Relaxed structures from a DFT study of the etch step HBr(g) → Br (on 3 Ta) + H (on 3 Ta) (HBr breaking its H-Br bond) on bare Ta(110)

They can include metastable forms and reference structures, such as a clean host or a free molecule. Learned potentials proposed many of the starting structures, and made any amorphous part.

A slab (BrHTa64), relaxed in r2SCAN+rVV10 with the first 32 atoms held:
66
Lattice="11.4097 0 0 -3.8032 10.7572 0 0 0 25" pbc="T T F"
Ta 0.951 1.345 6
Ta 3.803 1.345 6
Ta 6.656 1.345 6
Ta 9.508 1.345 6
Ta 0 4.034 6
Ta 2.852 4.034 6
Ta 5.705 4.034 6
Ta 8.557 4.034 6
Ta -0.951 6.723 6
Ta 1.902 6.723 6
Ta 4.754 6.723 6
Ta 7.606 6.723 6
Ta -1.902 9.412 6
Ta 0.951 9.412 6
Ta 3.803 9.412 6
Ta 6.656 9.412 6
Ta 0 0 8.329
Ta 2.852 0 8.329
Ta 5.705 0 8.329
Ta 8.557 0 8.329
Ta -0.951 2.689 8.329
Ta 1.902 2.689 8.329
Ta 4.754 2.689 8.329
Ta 7.606 2.689 8.329
Ta -1.902 5.379 8.329
Ta 0.951 5.379 8.329
Ta 3.803 5.379 8.329
Ta 6.656 5.379 8.329
Ta -2.852 8.068 8.329
Ta 0 8.068 8.329
Ta 2.852 8.068 8.329
Ta 5.705 8.068 8.329
Ta 0.953 1.345 10.636
Ta 3.797 1.353 10.642
Ta 9.522 1.355 10.617
Ta 0.004 4.032 10.645
Ta 2.853 4.036 10.633
Ta 8.566 4.029 10.64
Ta -0.953 6.721 10.638
Ta 1.889 6.709 10.621
Ta 7.614 6.718 10.644
Ta 6.656 1.34 10.658
Ta 5.709 4.032 10.653
Ta 4.751 6.731 10.671
Ta -1.907 9.415 10.65
Ta 0.946 9.421 10.66
Ta 3.802 9.412 10.704
Ta 6.653 9.407 10.656
Ta 2.85 0.03 12.888
Ta 5.671 0.044 12.908
Ta 8.63 0.091 12.924
Ta -0.944 2.673 12.886
Ta 1.905 2.706 12.87
Ta 4.735 2.682 12.888
Ta 7.614 2.682 12.882
Ta -1.868 5.362 12.883
Ta 0.966 5.385 12.886
Ta 3.825 5.388 12.911
Ta 6.7 5.378 12.876
Ta 2.733 8.002 12.916
Ta -0.042 8.072 12.875
Ta 8.548 8.051 12.886
Ta -3.793 10.741 12.868
Ta 5.706 8.044 12.965
H 5.319 6.329 13.978
Br 3.896 9.324 14.901
